Computed values

ordered MoS1.5Se0.5, two-dimensional crystal by SCAN => calculated lowest direct bandgap 1.673 eV
rutile MoO2 (space group P42/mnm) by DFT (PBEsol) => DOS near EF (about ±0.2 eV) 0.534 states/eV per atom, DOS spin polarization near EF 31.57 %, largest single-site spin moment (m_max) 1.655 Bohr magnetons
ordered Hg0.5Zn0.5Te (space group R3m, rhombohedral) by DFT (PBEsol) => mean atomic volume 31.2 Å³ per atom
MgSiO3 (magnesium metasilicate) (space group R3c, rhombohedral), under uniaxial strain of -2.4% in the [1-100] direction by GW (G0W0@PBE) => calculated electronic band gap 8.38 eV [expt.: unstrained MgSiO3 (enstatite, Pbca): band gap = 8.8 eV (300 K, normal-incidence specular reflectance)]